Calculated properties

- rearranged form of amorphous HfO2 with F, then modified (added HF: 1.7 per nm²), recoil ejection of HfF from the surface, single trajectory, 12.23 eV kick to the whole HfF group along the outward normal (4 Hf-F and 1 Hf-O surface bonds, Hf 1.84 Å below the topmost atom), 1.19 nm² cell at 0 K, fragment taken as the kicked atoms with the ligands they carried, less any lost on the way: r2SCAN molecular dynamics (remark: may be off, as the trajectory didn't conserve energy well; a learned potential made the glass) magnetization inside the outgoing fragment's atomic spheres at 191.8 fs 0.00 μB, magnetization inside the outgoing fragment's atomic spheres at 250.3 fs 0.00 μB, magnetization inside the outgoing fragment's atomic spheres at 305.8 fs 0.00 μB, magnetization inside the outgoing fragment's atomic spheres at 368.8 fs 0.00 μB